Task: estimate the HSE06 on r2SCAN geometries result for an O atom (bonded to 3 In and 1 Zn; 2.75 Å from the defect) at interstitial H (charge -1; as H on metal; nearest metals In at 1.9 Å, In at 1.9 Å, In at 2.1 Å, In at 3.0 Å and In at 3.2 Å) in amorphous ternary oxide containing indium and zinc in a mole ratio of 5 to 1 (remark: such values missed their lab check; a learned potential made the glass; usually not the lowest form at this charge).
Answer: quadrupole coupling C_Q of ¹⁷O 2.86 MHz